Computed values

WC gives rutile-type tungsten dioxide (+1% biaxial strain in the (100) plane, other dimensions held) a N(E) within ~0.2 eV of EF of 0.264 states/eV per atom, a strain energy per atom of 4.536 meV/atom and a mean biaxial stress (tension positive) of 6.382 GPa.
r2SCAN+SOC predicts that trigonal Lu3TeS2 [#164] has a N(E) within ~0.2 eV of EF of 0.483 states/eV per atom.